| Formula | Symmetry | Method | Remark | Heat of formation [eV/atom] |
|---|---|---|---|---|
| monoclinic Co₂Pt₃Ni₃ | Pm, No. 6 | HSE06 | - | -0.35 |
| MoAs | P63/mmc | BEEF-vdW | - | -0.15 |
| monoclinic BaPd₂Te₄ | P2₁/m, No. 11 | mBEEF | doubtful: it includes the strain energy of another functional's geometry | -0.88 |
| monoclinic Rb₂TiBr₄I₂ | C2/m, No. 12 | PBEsol | - | -1.53 |
| triclinic BaAg₂HfTeS₂Se | P1, No. 1 | optB88-vdW | doubtful: it includes the strain energy of another functional's geometry | -1.07 |
| triclinic C₈H₁₀INO | P-1, No. 2 | LDA | doubtful: it includes the strain energy of another functional's geometry | -0.29 |
| LaNiSb | P63/mmc | BEEF-vdW | - | -0.88 |
| hexagonal HfZr₅C₆ | P6/mmm, No. 191 | r2SCAN | - | -0.23 |
| orthorhombic TaNbRu₂Co₄ | Pmm2, No. 25 | r2SCAN | - | -0.07 |
| tetragonal SrRh₄P₃ | P4/mmm, No. 123 | optB88-vdW | doubtful: it includes the strain energy of another functional's geometry | -0.84 |
| trigonal Sb₂AlNAs₂ | P-3m1, No. 164 | r2SCAN+D3(BJ) | doubtful: it includes the strain energy of another functional's geometry | 0.30 |
| Hf6P2As | P-62m | HSE06 | - | -0.91 |
| rhombohedral NaSbTe₂ | R3m, No. 160 | WC | doubtful: it includes the strain energy of another functional's geometry | -0.42 |
| orthorhombic SrIrO₃ | Imma, No. 74 | r2SCAN | - | -1.79 |
| trigonal Hf₂SeS | P-3m1, No. 164 | HSE06 | doubtful: it includes the strain energy of another functional's geometry | -1.36 |
| trigonal Cd₂Zn₄S₃Se₃ | P3m1, No. 156 | r2SCAN | - | -0.81 |